{"formula": "reaction BCl3(py)(g) + e⁻ → BCl3⁻(g) + C5H5N(g)", "case": "py: pyridine", "xc": "CCSD(T)//ωB97X-D3(BJ)", "remark": "not checked against measurements", "thermochemical threshold Eth(0 K) [eV]": 0.68}
{"formula": "hafnium carbide HfC", "sg": "Fm-3m", "case": "point defect Cd_{Hf}, chemical potentials bounded by the elemental phases or spontaneous vacancy formation, competing compounds not considered", "xc": "r2SCAN", "remark": "not checked against measurements", "heat of solution of bulk cadmium at the Hf-rich limit [eV]": 6.47, "heat of solution of bulk cadmium at the C-rich limit [eV]": 5.02}
{"formula": "polar o-phase (Pca21) Hf0.5Zr0.5O2 (111) layer between two grounded Ir (111) contacts", "case": "6 cation planes thick, ordered alloy, fcc Ir strained to fit the film, abrupt single-domain model, polarization counted from cubic fluorite, with 1/2 O added and 1/2 H added for each outermost cation at its top interface, polarized away from the top interface", "xc": "LDA on r²SCAN+rVV10 geometries", "remark": "not checked against measurements", "out-of-plane electric field Ez inside the film (negative if antiparallel to P) [MV/cm]": -1.5}
{"formula": "C on O's site with added H near the interface of amorphous SiO2 on amorphous InGaZnO4 (model 2)", "case": "1.9 angstroms inside the InGaZnO4 (amorphous) from interface 1", "xc": "r2SCAN", "remark": "one site in one model; includes a wider rearrangement of the stack; an unsure charge correction; the passivant doesn't stay bonded at the defect; its depth differs with its charge; not checked against measurements", "E_bind (> 0 if bound) relative to interstitial H 5.0 Å into amorphous InGaZnO4, EF at VBM (a-InGaZnO4) [eV]": 0.23, "binding energy (positive if bound) relative to interstitial H 5.0 Å into the amorphous InGaZnO4, Fermi level at the CBM of amorphous InGaZnO4 [eV]": 0.23}
{"formula": "amorphous In-Ga-Zn oxide (In:Ga:Zn = 1:4:1)", "case": "Ga atom (with a share of the trapped electrons; neighbours O at 1.83, 1.86 and 1.96 Å; nearest metal In at 2.62 Å; 3.91 Å from the defect) at interstitial H (charge -1; as a hydroxyl; nearest metals Zn at 2.4 Å, Ga at 2.4 Å, Ga at 2.4 Å, Ga at 2.5 Å and Ga at 2.7 Å)", "xc": "r2SCAN", "remark": "not checked against measurements; a learned potential made the glass; metals trap two of the electrons, and in HSE06 such forms are almost never as stable as charge +1; includes a lasting rearrangement of the glass; without the cell's charged background, about 0.2 eV higher per unit of positive charge; with the core hole its sign may differ", "Ga 1s binding energy shift without final-state effects, relative to the Ga average in the defect-free film [eV]": -0.14, "Ga 1s binding energy shift in the initial-state approximation, relative to the same atom without the defect [eV]": -0.59}
{"formula": "TiN(111), with a full layer of O in the places of the next N, and H on one O in three", "case": "reaction O-H* + Si2Cl6 → O-Si(SiCl3)Cl2* + HCl (first ligand exchange; SiCl3 = trichlorosilyl), 0.93 nm² surface cell", "xc": "transition-state theory on r²SCAN+rVV10", "remark": "this method missed its lab check on barriers", "log10 of the reaction rate per free site in s⁻¹ from the gas at 1 Torr and 100 °C": -5.3, "log10 of the reaction rate per free site in s⁻¹ from the gas at 1 Torr and 200 °C": -4.3, "log10 of the reaction rate per free site in s⁻¹ from the gas at 1 Torr and 300 °C": -3.7, "log10 of the reaction rate per free site in s⁻¹ from the gas at 1 Torr and 400 °C": -3.2, "log10 k (s⁻¹) for barrier crossing from the adsorbed state, 100 °C": -1.7, "log10 k (s⁻¹) for barrier crossing from the adsorbed state, 200 °C": 1.1}
{"formula": "added Fe atom in a-SiN:H (H content 20 at.%)", "case": "averaged over cells with only the lowest-energy site of each counted", "xc": "r²SCAN+rVV10 on r²SCAN geometries", "remark": "not checked against measurements; the glass is a bond-switching model; the guest binds to a flaw of the glass in some cells; inside a band", "(+3/+2) triple donor level above the valence band [eV]": -0.53}
{"formula": "the reaction Si3H8* → SiH3SiHSiH3* + H* on Si-terminated CoSi2(111) precovered with 4.0 (Cp) per nm²", "case": "1.49 nm² cell", "xc": "RPBE//rev-vdW-DF2", "remark": "the layer has a lower arrangement that the search missed; the barrier may be too high, as the path starts above the reactants' lowest state", "transition-state energy referenced to the vapour-phase reactant [eV]": 2.37}
{"formula": "Be/Sn co-doped zinc-blende AlN (16.7% Be and 16.7% Sn, as fractions of cation sites)", "case": "σ = 0, single SQS configuration, Al32Be8Sn8N48", "xc": "PBEsol", "remark": "not checked against measurements", "E − Ewz [meV per formula unit]": 7.4}
{"formula": "rhombohedral YOF", "case": "point defect Nb_{Y}", "xc": "r²SCAN with HSE06 band edges", "remark": "less sure for a partly filled d or f shell; the host's gap may be too narrow", "(+2/+1) double donor level above the valence band [eV]": 3.83, "(+2/+1) double donor level below the conduction band [eV]": 2.81, "(+1/0) donor level above the valence band [eV]": 4.26, "(+1/0) donor level below the conduction band [eV]": 2.38}
{"formula": "(111)-oriented β-PbF2 surface", "case": "reaction PbI* + F* + HI(g) → PbI2* + HF(g) at a top Pb atom (originally bonded to 7 F), 1.35 nm² surface cell", "xc": "r²SCAN+rVV10", "remark": "not checked against measurements; may include a rearrangement of the surface", "reaction energy of ligand uptake [eV]": -0.54}
{"formula": "amorphous In-Ga oxide (In:Ga = 1:5)", "case": "O atom (bonded to 1 In and 2 Ga; 3.78 Å from the defect) at interstitial H (charge -1; as H on metal; nearest metals Ga at 1.5 Å, Ga at 2.6 Å, Ga at 2.7 Å, In at 2.8 Å and Ga at 3.1 Å)", "xc": "LAK on r²SCAN geometries", "remark": "such values missed their lab check; a learned potential made the glass; usually not the lowest form at this charge; includes a lasting rearrangement of the glass", "NQCC C_Q for ¹⁷O [MHz]": 4.54}
{"formula": "a-In-Ga-O (cation ratio In:Ga = 3:1)", "case": "O atom (bonded to 3 In and 1 Ga; 3.10 Å from the defect) at interstitial H (charge -1; as a hydroxyl; nearest metals Ga at 2.3 Å, In at 2.7 Å, In at 2.8 Å, In at 2.9 Å and In at 3.1 Å)", "xc": "r2SCAN", "remark": "such values missed their lab check; a learned potential made the glass; metals trap two of the electrons, and in HSE06 such forms are almost never as stable as charge +1; includes a lasting rearrangement of the glass; the sign means little, as η is near 1", "NQCC C_Q for ¹⁷O [MHz]": 2.66, "electric field gradient asymmetry parameter": 0.94}
{"formula": "crystalline AlSb (F-43m) containing 6.25 Zn_Al impurities per hundred Al sites (1.1×10²¹ cm⁻³)", "case": "periodic impurity array (q = 0), undoped r2SCAN+rVV10 latt. params., w/o SOC", "xc": "r2SCAN", "remark": "not checked against measurements", "free-hole count per dopant": 1}
{"formula": "Al7BN8", "sg": "Cm", "case": "interstitial Co, an ordered alloy", "xc": "HSE06", "remark": "a lower state may be missing; a charge may not be stable; this method missed its lab check", "highest stable charge q [e]": 3}
{"formula": "BN", "sg": "F-43m", "case": "point defect Fe_{B}, charge -1, spin 2, about D2d symmetry, nucleus: N with 3 B at 1.50 to 1.51 Å and 1 Fe at 1.84 Å, 1.84 Å from the atom with the most spin, mean of 4 alike", "xc": "r²SCAN on HSE06 geometries", "remark": "in a test radical the isotropic part was over 25% off the all-electron value", "isotropic part of the nitrogen-14 hyperfine tensor [MHz]": 1.13, "nitrogen-14 anisotropic hyperfine parameter (A∥ − a)/2 [MHz]": 1.31}
{"formula": "amorphous multicomponent oxide with In, Ga and Zn cations in a mole ratio of 3:2:1", "case": "O atom (neighbours Ga at 1.78 Å (which has 4 O), In at 2.12 Å (5 O), In at 2.12 Å (6 O); 2.34 Å from the defect) at interstitial H (charge -1; as H on metal; nearest metals Ga at 1.6 Å, In at 2.3 Å, Zn at 2.7 Å, In at 2.8 Å and In at 3.3 Å)", "xc": "r2SCAN", "remark": "such values missed their lab check; a learned potential made the glass; usually not the lowest form at this charge", "NQCC C_Q for ¹⁷O [MHz]": 5.40, "electric field gradient asymmetry parameter": 0.46}
{"formula": "a-In-Zn-O (cation ratio In:Zn = 1:1)", "case": "O atom (bonded to 3 In and 1 Zn; 2.88 Å from the defect) at interstitial H (charge +1; as a hydroxyl; nearest metals In at 2.6 Å, Zn at 2.6 Å, In at 2.6 Å, In at 2.7 Å and In at 3.2 Å)", "xc": "HSE06 on r²SCAN geometries", "remark": "such values missed their lab check; a learned potential made the glass", "NQCC C_Q for ¹⁷O [MHz]": -2.90}
{"formula": "monolayer puckered SnSe (free-standing) containing Ga_Sn", "xc": "r²SCAN+rVV10 + SOC", "remark": "such values missed their lab check", "(+1/-1) transition level above the valence band [eV]": 0.61, "(+1/-1) transition level below the conduction band [eV]": 0.69, "position of the +1/-1 defect transition level relative to E_vac [eV]": -4.03}
{"formula": "In vacancy near the In-terminated InAs(001)/HfO2 interface", "case": "6.7 Å into the InAs from interface 2, the lower cation-terminated (001) face of InAs against HfO2, at a site bonded to 4 As", "xc": "HSE06", "remark": "one site in one model; one charge is only metastable; this method missed its lab check", "ET,vert(-2→-3) − EV(InAs) [eV]": 1.03, "Franck-Condon relaxation energy in charge state -3 after the vertical transition from -2 [eV]": 0.45, "ET,vert(-3→-2) − EV(InAs) [eV]": 0.35, "Franck-Condon relaxation energy in charge state -2 after the vertical transition from -3 [eV]": 0.23, "ΔQ = (Σ mi ΔR_i²)^½ between charge states -2 and -3 [amu^½ Å]": 5.5}
{"formula": "O vacancy decorated with 2 H atoms in the interfacial region of Al2O3 on GaN(0001)", "case": "interface 1 between GaN (Ga face, (0001)) and amorphous Al2O3, 1.1 Å into the Al2O3", "xc": "HISS", "remark": "one site in one model; a metastable level in HSE06; the passivant doesn't stay bonded at the defect; includes a wider rearrangement of the stack; the same calculation in HSE06 missed its lab check", "(+4/+3) charge transition level above the VBM of GaN [eV]": 2.30}
{"formula": "V_O–Cl complex near the a-HfO2/a-SiO2 interface", "case": "2.7 angstroms inside the HfO2 (amorphous) from interface 1", "xc": "HSE06", "remark": "one site in one model", "total spin magnetic moment (q = 0) [Bohr magnetons]": 1, "shortest bond length of the Cl atom, to Hf, charge state 0 [Å]": 2.538, "IAO partial charge on Cl (charge state 0) [e]": -0.21, "highest Hirshfeld atomic spin density, on Hf, q = 0 [Bohr magnetons]": 0.38}
{"formula": "MFM capacitor at V = 0 (film: Pca21 Hf0.5Zr0.5O2 (001), both electrodes: Mo (110))", "case": "8 cation planes thick, ordered alloy, bcc Mo strained to fit the film, abrupt single-domain model, polarization counted from cubic fluorite, with Zr in place of all the outermost cations at its top interface, polarized toward the top interface, planes counted from the interface that the polarization points away from", "xc": "r²SCAN+rVV10", "remark": "not checked against measurements", "cation ⟨q_Bader⟩ in cation layer 7 [e]": 2.67, "cation ⟨q_Bader⟩ in cation layer 8 [e]": 2.31}
{"formula": "amorphous Co35Ti65", "case": "melt-quenched, begun with parallel moments", "xc": "PBEsol", "remark": "a learned potential made the glass", "average size of the atomic magnetic moments [Bohr magnetons]": 0.00, "largest local magnetic moment magnitude [Bohr magnetons]": 0.01}